[Sn(C6H6O7)(OH)2(H2O)2] in water (distorted octahedral, singlet, ligand bound by 1 alcohol O and 1 carboxyl O, protonated at carboxyl O ×2; ligand, in any protonation state: citrate) was studied in B3LYP-D4/C-PCM with no outer waters, where its bond length from Sn to the ligand's alcohol O equals 2.048 Å, its length of the bond between Sn and the carboxyl O of the ligand equals 2.111 Å, its smallest Sn–O bond length to a hydroxido ligand equals 1.999 Å, its longest Sn–OH bond equals 2.015 Å, its shortest Sn–O(aqua) bond length equals 2.216 Å and its maximum Sn–O distance to coordinated water equals 2.221 Å.